Calculated properties

compound; space group; theory; remark; elastic stiffness c11 [GPa]; elastic stiffness c12 [GPa]; elastic stiffness c13 [GPa]; elastic stiffness c33 [GPa]; elastic stiffness c44 [GPa]
Au2Ni2AsP; P4mm; DFT-PBEsol; doubtful: the cell is unstable against strain in DFT; 171.7; 121.5; 133.8; 255.7; -42.09
LaYCu2Se4; P-3m1, no. 164; SevenNet-0 (machine-learned potential); -; 50.68; 24.90; 36.33; 133.3; -8.33